Simulation summary

Compound, Case, Theory, Remark, Result
"a-SiO2, surface OH number density = 4.1 per nm²", "etch step (*O)2SiF2 + HCl(g) → (*O)SiClF2 + *OH (HCl breaking the Si-O back bond; once the site has reacted with 1 HF), initial bond lengths at one Si site: Si–F 1.57 and 1.57 Å, Si–O 1.61 and 1.61 Å, cell area 1.45 nm²", ωB97M-V//r2SCAN+rVV10 with a CCSD(T) cluster correction, "not checked against measurements; one patch of a glass that a learned potential made; one site of one small amorphous model; the surface is metastable, as it has a lower form", E_ads before reaction (negative = bound) -0.41 eV; energy change from the separated reactants to the product 0.11 eV
Si(100)-(2×1) surface with every surface dimer terminated by one F per atom, "etch step (*Si)2(*SiF)Si• + CHF3(g) → (*Si)2(*SiF)SiF + CHF2(g) (the dangling bond taking F from CHF3), periodic surface cell, 1.18 nm² in area", HSE06-D3(BJ)//r2SCAN+rVV10 with a CCSD(T) cluster correction, not checked against measurements, "E_ads before reaction (negative = bound) -0.22 eV; E_rxn, isolated reactants to isolated products -0.21 eV; ΔE_rxn (separated reactants → adsorbed products, before desorption) -0.45 eV; desorption energy of the gaseous reaction product 0.24 eV"